DFT results

- As (R-3m): r²SCAN+D3(BJ) electron effective mass 0.40 m₀
- Cr1 Sn12 (Im-3): SevenNet-l3i5 (machine-learned potential) longitudinal wave velocity of the polycrystalline aggregate 2.473 km s⁻¹, aggregate shear-wave velocity V<sub>S</sub> 0.726 km s⁻¹, Debye temperature derived from elastic moduli 82.44 K
- C1 Cl3 F3 Si1 (C2/m): r²SCAN+rVV10 calculated minimum direct band gap 6.752 eV
- CsRbCaH4 (Cmcm): PBEsol lattice parameter a 6.350 Å, b 14.91 Å, c-axis lattice parameter 6.348 Å, D<sub>calc</sub> 2.901 g/cc, average nearest-neighbor distance 2.464 Å
- Ga2 Se1 Te3 Zn1 (C2): r2SCAN (remark: doubtful) direction-averaged hole mass m<sub>h</sub> (harmonic mean) 0.281 m₀
- Cu1 Na2 Ni1 O4 (P2/m): vdW-DF net magnetic moment μ 0.31 μ_B/atom
- As1 B3 P2 (Pmm2), at 16 GPa: GW (G₀W₀@PBE) calculated bandgap 1.62 eV
- TiPt2Al (P4/mmm), -3% biaxial strain in the (001) plane: SCAN density of states within about 0.2 eV of the Fermi energy 0.451 states/eV per atom, mean Fermi velocity ⟨v<sub>F</sub>⟩ 4.969 10⁵ m/s, average in-plane stress (σ<sub>xx</sub> + σ<sub>yy</sub>)/2 (tensile > 0) -8.771 GPa
- Ti2Co3Al (P4/mmm), -2.25% biaxial strain in the (001) plane, other dimensions held: r2SCAN calculated bandgap 0.00 eV
- Cd2Hg2STe3 (P3m1), -0.5% biaxial strain in the (0001) plane: HSE06 calculated bandgap 0.21 eV
- Na2PtC6N6 (P-31m), +0.5% biaxial strain in the (0001) plane: mTASK (remark: doubtful) direction-averaged hole mass m<sub>h</sub> (harmonic mean) 4.516 m₀
- sodium tantalate (Pnma), at 3 GPa: HSE06 calculated bandgap 3.95 eV [observed: NaTaO3 (perovskite, Pnma) at ambient pressure: band gap 4.0 eV (approximate)]
- Cd3 Se4 Sn1 (I-42m): PET-OMat-S (machine-learned potential) minimum optical phonon frequency ω<sub>min</sub> at the Γ point (imaginary modes negative) 34.41 cm^-1
- Cu2 O10 P2 U1 (C2/m): BEEF-vdW net magnetic moment μ 0.00 μ_B/atom
- Ru4 Si1 V2 Zn1 (P4/nmm), +1.5% biaxial strain in the (100) plane: MACE-MPA-0 (machine-learned potential) E<sub>strained</sub> − E<sub>unstrained</sub> 7.357 meV atom⁻¹, average in-plane stress (σ<sub>xx</sub> + σ<sub>yy</sub>)/2 (tensile > 0) 5.643 GPa
- Li1 O6 Ti2 Y1 (R3), +1% uniaxial strain along [11-20]: HSE06+BSE E<sub>b</sub>^exc of the direct-exciton ground state 0.646 eV, lowest optically allowed excitonic transition energy 4.261 eV, refractive index n at 589 nm with electron-hole interaction 2.405